We ran r2SCAN+rVV10 on the band of the C-C stretch of CH bonded to two C and Hf (the lower in wavenumber of 2 such; one mode per cell) at the reacting site before the step O-H* + O-Hf(C5H5)(NMe2)2* → (O)2Hf(C5H5)(NMe2)* + HNMe2 (earlier: HfCp(NMe2)3 binds at O-H and loses NMe2 as HNMe2) on a-SiO2 surface at a coverage of 4.1 OH/nm² (1.5 nm² surface cell) (remark: one small patch, and a learned potential made the glass) and found that its mean length of the stretching bonds is 1.416 Å and its Cartesian force constant between the bond's two atoms (along the bond) is 29.0 eV/Å².

When the band of the symmetric C-H stretch of CH2 bonded to C and Si (mixed with the symmetric C-H stretch of CH3 bonded to O; one mode per cell) at the reacting site after the step N-H* + Si(nPr)(OMe)3 → N-Si(nPr)(OMe)2* + MeOH on β-Si3N4(0001) surface terminated with 6.0 NH2 and 6.0 NH per nm² (1.5 nm² surface cell) is calculated with rev-vdW-DF2 (remark: the product may have lower forms), the mean length of the stretching bonds is 1.108 Å.